## fluorite-type barium chloride, +1.5% [001] uniaxial strain, lateral dimensions fixed
PBE+D3(BJ) results
hole mass (harmonic mean over directions): 1.181 m_e
energy relative to the unstrained cell: 1.244 meV/atom
uniaxial stress, positive in tension: 0.813 GPa